DFT results

crystal & space group & system & functional & result \\
\hline
CaRhSe₃ & Cmcm & +2% biaxial (001) strain at constant perpendicular cell length & MACE-MPA-0 (machine-learned potential) & strain energy 7.071 meV/atom; average in-plane stress (tensile positive) 2.533 GPa \\
thiourea (CH$_4$N$_2$S) & Pnma & uniaxial ε_[001] = +2.4%, ε$_⊥$ = 0 & r2SCAN+D3(BJ) & strain energy 0.448 meV/atom; uniaxial stress (tension positive) 0.601 GPa \\